selenium-doped In2O3 (Ia-3) with [Se_In] = 1.9×10²¹ cm⁻³ (6.25% of that sublattice), periodic array of neutral dopants, site beside 6 O, at the undoped r2SCAN lattice, lowest competing form, site symmetry 2 by r2SCAN meta-GGA (remark: not checked against measurements) => energy relative to the lowest-energy form with site symmetry 1 0.26 eV, ⟨d_NN⟩ around Se 2.141 angstrom, minimum nearest-neighbor bond length d_min of Se 1.805 angstrom, maximum Se–ligand bond length 2.388 angstrom, Se offset from the regular lattice position 0.15 angstrom
Mg-substituted 4H-SiC (P63mc, 2.78% of C atoms replaced, dopant density 1.3×10²¹ cm⁻³), periodic array of neutral dopants, site beside 4 Si (quasi-cubic), at the undoped r2SCAN lattice, lowest competing form, moved to the site beside 4 Si (hexagonal), site symmetry 1 by r2SCAN meta-GGA (remark: not checked against measurements) => energy relative to the lowest-energy form with site symmetry 1 0.03 eV, ⟨d_NN⟩ around Mg 2.369 angstrom, minimum nearest-neighbor bond length d_min of Mg 2.233 angstrom, maximum Mg–ligand bond length 2.440 angstrom, Mg offset from the regular lattice position 0.72 angstrom, magnetic moment per dopant atom 1.94 μB